{"formula": "an O vacancy near the interface of orthorhombic HfO2(100) on amorphous SiO2", "case": "3.0 Å into the orthorhombic HfO2 from interface 1, at a site bonded to 4 Hf", "xc": "hybrid DFT (HSE06)", "remark": "one site in one model; this method missed its lab check", "trap energy E_T − E_V for the +1/0 transition, with respect to the a-SiO2 valence band [eV]": 4.73, "thermodynamic transition level (+1/0), energy below the conduction band minimum of amorphous SiO2 [eV]": 2.74, "trap energy above the o-HfO2 valence band maximum, 0/-2 transition [eV]": 5.37, "ε(0/-2) below the CBM of orthorhombic HfO2 [eV]": 0.66, "trap energy E_T − E_V for the 0/-2 transition, with respect to the a-SiO2 valence band [eV]": 5.95, "thermodynamic transition level (0/-2), energy below the conduction band minimum of amorphous SiO2 [eV]": 1.53}
{"formula": "bare W(110)", "case": "Hf atom (bonded to 4 N) of intact adsorbed Hf(NEtMe)4, coverage 0.67 per nm²", "xc": "r2SCAN+rVV10", "length of the shortest hafnium–nitrogen bond [Å]": 2.08, "length of the longest hafnium–nitrogen bond [Å]": 2.17, "height h above the top non-H atom of the adsorbate-free slab [Å]": 2.7}
{"formula": "Ga-Zn-O in the amorphous phase (Ga:Zn at. ratio 1:2)", "case": "O atom (bonded to 1 Ga and 2 Zn; to 1 Ga and 3 Zn without the defect; 2.91 Å from the defect) at an O vacancy holding one H (charge -1; as H on metal; the missing O was bonded to 2 Ga and 1 Zn; nearest metals Zn at 1.8 Å, Ga at 1.9 Å, Ga at 2.1 Å, Zn at 2.7 Å and Ga at 3.4 Å)", "xc": "DFT (r2SCAN)", "remark": "not checked against measurements; a learned potential made the glass; metals trap two of the electrons, and in HSE06 such forms are almost never as stable as charge +1; without the cell's charged background, about 0.2 eV higher per unit of positive charge; with the core hole its sign may differ", "initial-state ΔBE(O 1s) vs. the O mean in the defect-free film [eV]": -0.36, "O 1s binding energy shift in the initial-state approximation, relative to the same atom without the defect [eV]": -0.27}
{"formula": "B1 magnesium oxide", "case": "Ga replacing Mg complexed with Ti replacing Mg, charge -1, spin 1, about C2v symmetry, nucleus: O with 4 Mg at 1.90 to 2.11 Å and 1 Ti at 2.16 Å, 2.16 Å from the atom with the most spin, mean of 2 alike", "xc": "PBEsol on HSE06 geometries", "isotropic ¹⁷O hyperfine constant A_iso [MHz]": 3.11, "anisotropic part b of the ¹⁷O hyperfine interaction (A∥ = a_iso + 2b) [MHz]": -2.67, "C_Q(¹⁷O) [MHz]": 1.66, "spin density integrated over the atom's Voronoi cell [electrons]": 0.049}
{"formula": "fluorinated alpha-phase Al2O3(0001) carrying 5.1 on-top F and 5.1 bridging F per nm²", "case": "etch step *AlF2 + *O + HF(g) + H2O(g) → *AlF2-F + *O-H + H2O(g) (HF splitting its H-F bond over AlF2 and O, with H2O as the proton's relay), 1.37 nm² slab model", "xc": "r2SCAN+rVV10", "remark": "not checked against measurements; other bonds change too; the product isn't quite the equation's", "ΔE_rxn with reactants and products at infinite separation [eV]": -0.46, "reaction energy before product desorption (relative to isolated reactants) [eV]": -1.68}
{"formula": "a-SiC:H with 42 at.% H (modeled as Si40C44H60)", "case": "reaction Si-C + CH3OH → Si-OCH3 + H-C of one molecule with one Si-C bond, d(Si–C) = 1.89 Å, bond selected for a low-lying product, attacked Si 4-fold coordinated by C, leaving C bonded to 1 H and 3 Si, angles 84°, 113°, 116° to the bond", "xc": "r2SCAN+rVV10", "remark": "this method missed its lab check on reaction energies; the glass is a bond-switching model", "G(products) − G(reactants) at 25 °C with each gas at 1 bar [eV]": -1.09, "G(products) − G(reactants) at 400 °C with each gas at 1 bar [eV]": -0.37, "G(products) − G(reactants) at 900 °C with each gas at 1 bar [eV]": 0.54}
{"formula": "initially bare Rh(100), after adsorbing 13.9 Br per nm²", "case": "removal of one surface atom as RhBr3(g), 1.15 nm² cell", "xc": "r2SCAN+rVV10", "remark": "not checked against measurements; a rebuilt layer, which a real surface needn't reach; an upper bound; its electronic state is in doubt; r2SCAN+rVV10's magnetism here may be an artefact", "energy cost of removal at the easiest site found, with any ligands abstracted from the surface [eV]": 4.50}
{"formula": "silicon (space group Fd-3m) substitutionally doped with vanadium to 7.7×10²⁰ atoms/cm³ (1.56 atomic percent)", "case": "periodically repeated neutral dopants, lattice constants fixed at the undoped r2SCAN values, no SOC", "xc": "TASK on r2SCAN geometries", "remark": "not checked against measurements; its carriers are neither clearly free nor bound", "lowest majority-spin CBM sublevel shift (doped minus undoped) [eV]": 0.050, "spectral weight carried by the lowest component of the split majority-spin conduction band edge [%]": 67, "dopant-induced energy shift of the second-lowest level arising from conduction-band-edge splitting in the majority-spin channel [eV]": 0.220, "w_2 of the split conduction band minimum (majority spin) [%]": 10, "majority-spin shift of the third-lowest conduction-band-edge sublevel upon doping [eV]": 0.402, "spectral weight of the third-lowest component of the split conduction band edge, spin majority [%]": 14}
{"formula": "InGaZnO4", "sg": "P2/m", "case": "Li on Zn's site next to W on In's site, Ga and Zn ordered in rows, charge +1, spin 1/2, on the In site with 6 O at a mean 2.19 Å, about C1 symmetry, nucleus: W with 6 O at 1.85 to 2.08 Å, part of the defect and with the most spin", "xc": "DD-PBE0 on HSE06 geometries", "remark": "transition-metal guests' couplings missed their lab check; sensitive to the k-mesh; much of the isotropic part may be the PAW potential's error; the PAW potential made test molecules' isotropic parts too large; the orbital term is left out, and may be large; the isotropic part lacks core polarization", "tungsten-183 isotropic HFCC [MHz]": -123}
{"formula": "a-SiO2 surface, OH coverage 4.1 nm⁻²", "case": "etch step (*O)2SiF2 + HF(g) + NH3(g) → (*O)SiF3 + *OH + NH3(g) (HF breaking the Si-O back bond, with NH3 as the proton's relay; once the site has reacted with 1 HF), Si site with initial d(Si–F) = 1.57, 1.57 Å and d(Si–O) = 1.61, 1.61 Å, 1.45 nm² supercell", "xc": "ωB97M-V//r2SCAN+rVV10", "remark": "not checked against measurements; a better way to the gas may need less; one patch of a glass that a learned potential made; one site of one small amorphous model; the surface is metastable, as it has a lower form", "energy to desorb the gaseous product [eV]": 0.68}
{"formula": "wurtzite zinc oxide", "sg": "P63mc, no. 186", "case": "Ag replacing Zn complexed with Li replacing Zn, charge 0, spin 1, about Cs symmetry, nucleus: Zn with 4 O at 1.92 to 2.01 Å, 3.34 Å from the atom with the most spin, mean of 2 alike", "xc": "DD-PBE0 on HSE06 geometries", "remark": "the isotropic part lacks core polarization", "isotropic hyperfine coupling constant of ⁶⁷Zn [MHz]": -4.86, "⁶⁷Zn anisotropic hyperfine constant b (A∥ = a + 2b) [MHz]": -0.59}
{"formula": "diffusion of the interstitial B along the (103)[010] symmetric tilt grain boundary in C11b MoSi2", "xc": "DFT-PBEsol", "remark": "not checked against measurements", "energy of the defect at the boundary minus that of the same defect in bulk MoSi2 [eV]": -0.56}
{"formula": "gaseous HCHO", "case": "name: formaldehyde", "xc": "binary-encounter-Bethe (BEB) theory on G0W0 levels//ωB97X-D3(BJ)", "remark": "not checked against measurements", "⟨σ_ion v⟩ for Maxwellian electrons at kT_e = 2 eV [m³/s]": 4.8e-17, "⟨σ_ion v⟩ for Maxwellian electrons at kT_e = 3 eV [m³/s]": 4.7e-16, "⟨σ_ion v⟩ for Maxwellian electrons at kT_e = 5 eV [m³/s]": 3.7e-15, "⟨σ_ion v⟩ for Maxwellian electrons at kT_e = 10 eV [m³/s]": 2.3e-14}
{"formula": "3C-silicon carbide", "case": "carbon monovacancy (V_C), in the q = +2 charge state", "xc": "r2SCAN + T-matrix", "remark": "not checked against measurements; the defect's scattering is probably a little low; a charged defect's resonance can depend on the cell's size; a lower structure may have been missed; this charge state may not be the stable one", "lowest phonon resonance frequency (sharp or broad resonance) in the scattering phase shifts [THz]": 5.9}
{"formula": "the aqueous cleavage of the Si-O bond of Si(OH)3-OGe(OH)3 (a cluster model of SiGe's oxide) by H3PO4 with H3O⁺", "case": "3 further explicit waters, etchant at 1 mol/L, its parts already together, a second alternative to the lowest path found, associative path", "xc": "LC-ωPBE-D3(BJ)/SMD//B3LYP-D4", "remark": "this method missed its lab check", "ΔG‡ at 25 °C (maximum rise in G from the reactants or any prior minimum) [kJ mol⁻¹]": 58.5}
{"formula": "β-gallium(III) oxide", "case": "Ge replacing Ga complexed with Zn replacing Ga, most stable configuration of each charge state", "xc": "DD-r2SCAN", "remark": "not checked against measurements", "(+1/0) donor level above the valence band [eV]": 1.43, "pressure coefficient of the (+1/0) transition level relative to the valence band maximum [meV/GPa]": -11, "∂(E_CBM − ε(+1/0))/∂P [meV/GPa]": 55}
{"formula": "Pd2In", "sg": "Pnma", "xc": "LAK", "remark": "not checked against measurements", "a-axis ρ₀λ figure of merit in the constant-mean-free-path approximation [×10⁻¹⁶ Ω m²]": 20.5, "(ρ₀λ)_b, constant mean free path [×10⁻¹⁶ Ω m²]": 11.0, "(ρ₀λ)_c, constant mean free path [×10⁻¹⁶ Ω m²]": 10.2, "direction-averaged ρ₀λ product (constant mean free path approximation) [×10⁻¹⁶ Ω m²]": 12.6}
{"formula": "surface reaction Ru(CH2C(CH)CH2)(CO)3(ads) → Ru(CO)3(ads) + CH2C(CH)CH2(ads) on RuAl(110) with mixed Al/Ru termination", "xc": "harmonic transition-state theory on RPBE//rev-vdW-DF2", "remark": "the barrier may be far too high, as the path may not begin at the reactant's lowest pose", "lg(k_rev/s⁻¹) at 300 °C, site-normalised, unit coverages": 8.3}
{"formula": "TaB2", "sg": "P6/mmm", "case": "C trapped at a vacancy of B, C next to 3 B, including the vacancy's formation, C taken from CH4 with release of H2, removed B referred to the pure element", "xc": "r2SCAN+rVV10 on rescaled r2SCAN geometries", "remark": "not checked against measurements; the real crystal is probably full of vacancies, unlike this ideal one", "heat of solution without zero-point correction [eV]": 4.03, "E_sol incl. r2SCAN ZPE [eV]": 3.46}
{"formula": "Si(001)-2×1, clean, simulated with four surface dimers per cell", "case": "neutral S atom on Si's site, lateral cell area of 1.18 nm²", "xc": "r2SCAN+rVV10", "remark": "this method missed its lab check; the dopant has lost some of that site's bonds", "ΔE(9→6), negative when favorable [eV]": -0.26}
{"formula": "amorphous InGaZnO_x (In/Ga/Zn molar ratio 3/2/1)", "case": "O atom (neighbours Ga at 1.87 Å (which has 4 O), Zn at 1.91 Å (3 O), In at 2.18 Å (5 O), In at 2.48 Å (6 O); 2.47 Å from the defect) at an O vacancy (charge +2; the missing O was bonded to 2 In, 1 Ga and 1 Zn; nearest metals In at 2.3 Å, In at 2.3 Å, Ga at 2.3 Å, Zn at 2.4 Å and Ga at 3.6 Å), spectrum broadened by 1 eV, photon energies calibrated using the experimental ZnO peak", "xc": "r2SCAN with half a core hole", "remark": "not checked against measurements; a learned potential made the glass; includes a lasting rearrangement of the glass", "oxygen K-edge photoabsorption cross section at peak 1 of 2 [Mb]": 1.50, "maximum cross-section σ_max of O K-edge absorption peak 2 of 2 [Mb]": 0.95}
{"formula": "complex of one oxygen vacancy and 2 hydrogen atoms near the interface of Al2O3 on Al0.25Ga0.75N(0001)", "case": "interface 1, Al0.25Ga0.75N (0001) (Ga face)/amorphous Al2O3, d = 0.8 Å into the Al2O3", "xc": "TASK", "remark": "one site in one model; the same calculation in HSE06 missed its lab check", "(+2/0) charge transition level above the VBM of Al0.25Ga0.75N [eV]": 2.00}
{"formula": "reaction of aqueous OH⁻ with Si(SiH3)3-Cl (a cluster model of Si after halogen etching) that breaks the Si-Cl bond", "case": "1 extra explicit H2O, 1 M etchant, direct path, no adduct", "xc": "DLPNO-CCSD(T)/CBS//B3LYP-D4 plus ωB97M-V/SMD solvation", "remark": "this method missed its lab check; rough, as its top isn't a saddle; with so few waters the barrier may be far off", "ΔG‡ at 25 °C (maximum rise in G from the reactants or any prior minimum) [kJ mol⁻¹]": 32.9, "log₁₀(k_TST/s⁻¹) per bond (25 °C, [etchant] = 1 M)": 7.0}
{"formula": "monoclinic ZrO2", "sg": "P21/c", "case": "Cl on O's site next to F on O's site, charge -1, spin 1/2, on the O site with 3 Zr at a mean 2.09 Å and the O site with 3 Zr at a mean 2.09 Å, about C1 symmetry, nucleus: Zr with 7 O at 2.06 to 2.29 Å, 3.26 Å from the atom with the most spin", "xc": "DD-PBE0 on HSE06 geometries", "remark": "hardly checked against measurements for such a metal; this charge is never the stable one; the orbital term is left out, and may be large; the isotropic part lacks core polarization", "anisotropic component (A∥ − A_iso)/2 of the ⁹¹Zr hyperfine tensor [MHz]": -2.32}
{"formula": "In-Zn-O in the amorphous phase (In:Zn at. ratio 1:5)", "case": "Zn atom (bonded to 4 O at 1.92 to 2.02 Å) (the higher in coupling of 2 such), melt-quench model no. 5, without defects", "xc": "r2SCAN with semicore states", "remark": "such values missed their lab check; a learned potential made the glass", "⁶⁷Zn NMR quadrupolar coupling parameter C_Q [MHz]": -15.9}
{"formula": "amorphous In-Ga-Zn oxide (In:Ga:Zn = 1:1:2)", "case": "Ga atom (bonded to 4 O at 1.81 to 1.90 Å), defect-free, quenched sample 8", "xc": "LAK on r2SCAN geometries", "remark": "such values missed their lab check; a learned potential made the glass", "⁷¹Ga QCC (C_Q) [MHz]": -19.1}
{"formula": "pristine Pd(111)", "case": "Ga atom (in CH3Ga; bonded to C, and to 3 Pd of the surface) of reacted GaMe3 (split into CH3Ga (on Pd) and 2 × CH3 (on Pd)), adsorbed at an areal density of 0.95/nm²", "xc": "r2SCAN ΔSCF on r2SCAN+rVV10 geometries", "remark": "not checked against measurements; other products may be lower", "work-function-corrected Ga 2p3/2 core-level shift relative to Ga bonded to 3 C in gaseous GaMe3 (adsorbate-free surface Φ added) [eV]": -1.68, "initial-state part of the Ga 2p3/2 shift (relative to Ga bonded to 3 C in gaseous GaMe3, after adding the adsorbate-free surface's work function) [eV]": 1.52, "final-state (screening) part of the Ga 2p3/2 shift (relative to Ga bonded to 3 C in gaseous GaMe3, after adding the adsorbate-free surface's work function) [eV]": -3.20}
{"formula": "pristine GaN(10-10)", "case": "band of the Si-N stretch of N bonded to three Ga and Si (mixed with the symmetric Ga-N stretch of N bonded to three Ga and Si; one mode per cell) at the reacting site after the step SiMe3(NMe2) → SiMe3* + NMe2*, A_cell = 1.0 nm²", "xc": "DFT-PBEsol", "remark": "the product may have lower forms", "vibrational frequency in the harmonic approximation [cm⁻¹]": 735}
{"formula": "Mn/GaAs(110) (single adatom, bare surface)", "xc": "transition-state theory on r2SCAN+rVV10", "remark": "this method missed its lab check on barriers", "adatom hop rate per path along the second-easiest diffusion direction at 25 °C [s⁻¹]": 2.2e-08, "adatom hop rate per path along the second-easiest diffusion direction at 100 °C [s⁻¹]": 0.00024, "adatom hop rate per path along the second-easiest diffusion direction at 250 °C [s⁻¹]": 10, "adatom hop rate per path along the second-easiest diffusion direction at 400 °C [s⁻¹]": 3600}
{"formula": "bixbyite-type Y2O3(111) prefluorinated with 3.1 F/nm² in bridge sites, after uptake of 3.1 HF/nm²", "case": "removal of one surface atom as YF3(g), A = 1.94 nm² per surface cell", "xc": "r2SCAN+rVV10", "remark": "not checked against measurements; a rebuilt layer, which a real surface needn't reach; an upper bound", "energy cost of removal at the easiest site found, with any ligands abstracted from the surface [eV]": 8.08}
{"formula": "HfO2", "sg": "Pca21", "case": "La on Hf's site", "xc": "DFT (r2SCAN)", "off-center distance of the La dopant, charge state +1 [Å]": 0.21}
{"formula": "ferroelectric Pca2_1 ZrO2(111) film sandwiched between Ru(0001) electrodes under short-circuit conditions", "case": "6 cation planes thick, hcp Ru strained to fit the film, abrupt single-domain model, polarization counted from cubic fluorite, with 1/2 O removed and 1/2 N added for each outermost cation at its top interface, polarized toward the top interface", "xc": "HSE06 band edges on the r2SCAN+rVV10 line-up", "remark": "this method missed its lab check", "n-type SBH (polarization away from the interface) [eV]": 1.99, "φ_Bn at the interface where P points from the film into the electrode [eV]": 1.85, "Φ_p (P pointing away from the interface) [eV]": 3.52, "p-type Schottky barrier with polarisation pointing towards the interface [eV]": 3.67}